DFT results

With GGA-PBE, we obtain for SiGe [P21/m] (-1.2% biaxial strain in the (001) plane) a lowest optical phonon frequency at Γ (imaginary shown as negative) of 77.79 cm-1. With GGA-PBEsol, we obtain for calcite-type aluminum orthoborate a lowest optical phonon frequency at Γ (imaginary shown as negative) of 314.1 cm-1. Calculations on Ga2MgSb2 [R-3m, no. 166] with WC yield a lowest optical phonon frequency at Γ (imaginary shown as negative) of 53.51 cm-1. Calculations on a sheet of CdF2 (+1.6% uniaxial strain along a shortest lattice vector) with RPBE yield a lowest optical phonon frequency at Γ (imaginary shown as negative) of 228.2 cm-1.